DFT results

formula	case	method	remark	transition-state energy referenced to the reactants at infinite separation [eV]	energy barrier with respect to the adsorbed state [eV]	shift of the transition-state energy by the inhibitor, inhibited less uninhibited surface, each at its best site [eV]
amorphous SiO2 surface bearing 4.1 OH groups per nm²	reaction Ru(tmm)(CO)3 → Ru(tmm)(CO)2* + CO (Ru(tmm)(CO)3 = tricarbonyl(trimethylenemethane)ruthenium) at a full inhibitor layer of trimethoxy(propyl)silane (bound by Si(nPr)(OMe)3 + H* → SiC5H13O2* + CH4O; 2.8 per nm²), surface cell area 1.45 nm²	HSE06-D3(BJ)//r2SCAN+rVV10	not checked against measurements; a structure isn't fully relaxed; from a constrained structure, not a true saddle; one patch of a glass that a learned potential made; the slab has a lower form	6.36	6.82	5.42